compound, symmetry, system, method, result
orthorhombic Sr2CuO3, "Immm, no. 71", "Sr(3d) photoemission peak, reference: strontium, in space group 225", r2SCAN meta-GGA, binding energy E_B (E_VBM = 0) 131.83 eV; chemical shift of the core level -2.37 eV; initial-state contribution to the core-level shift -3.73 eV; final-state contribution to the core-level shift 1.35 eV
wurtzite MgSe, P63mc, Mg 2p3/2 core level, HSE06 hybrid DFT, binding energy E_B (E_VBM = 0) 48.78 eV